Simulation summary

Task: estimate the PBEsol result for the neutral carbon vacancy (V$_{C}$) in Ti$_{3}$NbC$_{2}$N$_{2}$ (space group Cmmm, #65) (32-atom supercell).
Answer: density of states N(E) averaged over approximately E$_{F}$ ± 0.4 eV 0.371 states/eV per atom

Task: estimate the HSE06 result for a phosphorus-on-sulfur substitution (P$_{S}$) (site 4 of 7) in SnGa$_{4}$S$_{7}$ (space group Pc, #7) (1/14 substitution) (remark: doubtful: it includes the strain energy of another functional's geometry).
Answer: substitution energy E$_{sub}$ 2.29 eV

Task: estimate the PBEsol result for Cu$_{2}$CdHg$_{3}$Ga$_{2}$Se$_{8}$ (space group C2, #5).
Answer: formation energy per atom -0.36 eV atom⁻¹

Task: estimate the MACE-MPA-0 (machine-learned potential) result for La$_{4}$Cd$_{2}$Zn$_{2}$SbP$_{3}$O$_{4}$ (space group Fmm2, #42).
Answer: polycrystalline shear modulus in the Voigt-Reuss-Hill approximation 31.85 GPa, polycrystalline Young's modulus (Hill) 82.91 GPa, maximum zone-centre phonon frequency ω$_{max}$ of the modelled cell 479.6 cm⁻¹, mixing enthalpy with respect to P$\bar{4}$m2 La$_{2}$CdZnSb$_{2}$O$_{2}$ and P$\bar{4}$m2 La$_{2}$CdZnP$_{2}$O$_{2}$ 11.73 meV/atom, Hill-averaged Poisson ratio 0.301 and polycrystalline longitudinal sound velocity 4.249 km s⁻¹

Task: estimate the PBEsol result for a nickel-on-platinum substitution (Ni$_{Pt}$) in PtPd$_{6}$Au (space group P4/mmm, #123) (1/4 substitution).
Answer: substitution energy E$_{sub}$ 0.26 eV

Q: What does HSE06 give for In6As5Sb (space group C2)?
A: The calculated largest gap near E$_{F}$ is 0.357 eV and the calculated gap between the highest occupied and lowest unoccupied levels is 0.357 eV.

Q: What does LDA give for Nb$_{2}$IrCo$_{3}$ (space group P6$_{3}$/mmc, #194) (remark: doubtful: it includes the strain energy of another functional's geometry)?
A: The formation energy per atom is -0.33 eV atom⁻¹.

Q: What does WC give for a (110)-oriented surface of TaNbWRu (space group F$\bar{4}$3m, #216) (4.5 Å thick film) (remark: doubtful: it includes the strain energy of another functional's geometry)?
A: The surface energy γ is 2.95 J/m2.

Task: estimate the PET-OMAD-S (machine-learned potential) result for an indium-on-palladium substitution (In$_{Pd}$) (site 2 of 3) in Pd$_{5}$AuAl$_{6}$ (space group P2/m, #10) (1/20 substitution).
Answer: substitution energy E$_{sub}$ 2.90 eV

Q: What does M06-HF give for Se substituting for Si in CdI2-type SiS2 (space group P-3m1) (1 in 9)?
A: The calculated largest gap near E$_{F}$ is 5.891 eV and the calculated gap between the highest occupied and lowest unoccupied levels is 5.891 eV.

Q: What does r2SCAN give for a (110)-oriented surface of Sc$_{2}$HfIn (space group P4/mmm, #123) (9.2 Å thick film)?
A: The density of states N(E) averaged over approximately E$_{F}$ ± 0.2 eV is 1.010 states/eV per atom.

Task: estimate the optB86b-vdW result for a neutral Co-on-Mg antisite in MgCo6GaC2 (space group Fm-3m) (40-atom cell, from the pure elements) (remark: doubtful: it includes the strain energy of another functional's geometry).
Answer: formation energy 1.62 eV